First-principles data

Task: estimate the DFT-HSE06 result for MgIn<sub>2</sub>Cl<sub>4</sub> (space group Pbam).
Answer: theoretical least direct gap 2.22 eV

Task: estimate the DFT-r2SCAN result for rocksalt MnTe (space group Fm-3m).
Answer: theoretical least direct gap 1.45 eV and theoretical band gap with spin-orbit coupling 0.44 eV
When MnTe (B8, P63/mmc) is measured, the optical gap is 1.3 eV. When MnTe (NiAs type, P63/mmc) is measured, the smallest direct gap is 1.3 eV (approximate).